Q: What does PBEsol+D3 give for LiSb<sub>3</sub>O<sub>4</sub>Cl<sub>2</sub> (Amm2)?
A: The E<sub>f</sub> is -1.50 eV per atom.